Calculated properties

* MnPtFe4 (Cmmm, no. 65): r²SCAN magnetic moment per atom 2.55 Bohr magnetons per atom
* Pt4NiCu3 (P4/mmm, no. 123), +3% uniaxial strain along [100]: MVS magnetic moment per atom 0.23 Bohr magnetons per atom